First-principles data

formula & symmetry & system & functional & remark & result \\
\hline
La2PdAgGe2 & P-6m2 & Au substituting for Ag, 25% Au & PBEsol+SOC & doubtful & density of states within about 0.4 eV of the Fermi level 0.669 states/eV per atom \\
NiPtFe2 (11-20) & No. 166 & 6.5 Å slab & PBEsol & - & surface energy 2.3 J/m² \\
Cd7MgSSe7 & No. 156 & gallium incorporated on the cadmium sublattice (GaCd) (site 6 of 7), 1 of 21 replaced & r²SCAN & - & lattice constant a 4.299 Å; lattice constant c 28.03 Å; change in volume per atom -0.213 % \\
NiRhMg4 (100) & No. 97 & 6.2 Å slab & HSE06 & doubtful: it includes the strain energy of another functional's geometry & surface energy 1.4 J/m² \\
Ba2Ag3Se2S2 & I4/mmm & (100) surface, 9.5 Å film & rev-vdW-DF2 & - & work function 5.1 eV \\
SnTeS4 & C2/m & sheet, 3 layers & HSE06+D3 & - & calculated smallest direct gap 1.529 eV \\
Y3GaSi3 & Imm2 & - & r²SCAN & - & density of states within about 0.2 eV of the Fermi level 0.377 states/eV per atom \\
Cd3Zn5Se8 & Pmm2 & - & r²SCAN+D3(BJ) & - & calculated widest gap near the Fermi level 1.405 eV; calculated gap between filled and empty levels 1.405 eV \\
AlGa3Zr3 & No. 12 & - & MS-B86bl & - & calculated band gap 0.0 eV \\
Na3Ca3AlP4 & P63mc & Se substituting for P (4-fold site), 1 in 16 & r²SCAN & - & lattice constant a 9.187 Å; lattice constant c 7.007 Å; mean distance from the doped site to its nearest neighbour 2.641 Å; change in volume per atom 0.386 % \\
MnPdNiAu & I-4m2 & - & r²SCAN & doubtful & lattice constant a 3.916 Å; lattice constant c 7.496 Å \\
AlIn2Sc4N7 & No. 44 & - & r²SCAN & - & calculated widest gap near the Fermi level 1.654 eV; calculated gap between filled and empty levels 1.654 eV \\
Al2PtHf2 & No. 127 & zinc incorporated on the aluminum sublattice (ZnAl), 1 of 16 replaced & r²SCAN & - & density of states within about 0.4 eV of the Fermi level 0.379 states/eV per atom \\
ZrGeO4 & No. 88 & lithium incorporated on the zirconium sublattice (LiZr), 1 of 8 replaced & r²SCAN & - & lattice constant a 4.871 Å; lattice constant c 10.67 Å; mean distance from the doped site to its 8 nearest neighbours 2.290 Å; change in volume per atom 0.659 % \\
AlCu2 & - & (10-10) film, thickness ≈ 11 Å, indexed as {211} in the underlying cubic cell, In substituted for the outermost Al & PBEsol & - & mean distance to the nearest neighbour 2.449 Å; height between the outermost atoms 10.24 Å; distance from a replaced site to the nearest atom of the rest of the film 2.567 Å \\
PbCdSn2Se4 & P2/m & Br substituting for Se (next to 1 Cd, 2 Pb and 3 Sn), 1 in 16 & vdW-DF3-opt2 & doubtful: it includes the strain energy of another functional's geometry & substitution energy -0.1 eV \\
GaRhMg4 & No. 140 & lead incorporated on the gallium sublattice (PbGa), 1 of 4 replaced & HSE06 & doubtful: it includes the strain energy of another functional's geometry & substitution energy 0.5 eV \\
Fe3Si4 & C2/m & (010) surface, 3.6 Å film & r²SCAN & - & mean distance to the nearest neighbour 2.311 Å; distance between the film's outermost nuclei 2.087 Å; shortest distance between two atoms 2.287 Å \\
Pb6S2Se3Te & No. 2 & neutral sulfur monovacancy (VS), supercell of 36 atoms & HSE12 & - & calculated widest gap near the Fermi level 0.644 eV; calculated gap between filled and empty levels 0.644 eV \\
Zr2PS2 & No. 166 & sheet, 2-layer & BEEF-vdW & - & cleavage energy 0.2 J/m² \\
NiBa2B2O6 (010) & No. 12 & 7.9 Å slab & AM05 & - & ionization potential 4.1 eV \\
AuCu4 & Immm & neutral Au-on-Cu antisite (next to 1 Au and 11 Cu), 35-atom cell, Cu-rich & HSE06 & doubtful: it includes the strain energy of another functional's geometry & formation energy 0.1 eV \\
In4RbI5 & - & (100) film, thickness ≈ 11 Å, indexed as {310} in the underlying cubic cell, Tl substituted for the outermost In & HSEsol & - & ionization potential 4.9 eV \\
δ-WC & - & lutetium incorporated on the tungsten sublattice (LuW), 1 of 18 replaced & r²SCAN & - & substitution energy 2.9 eV \\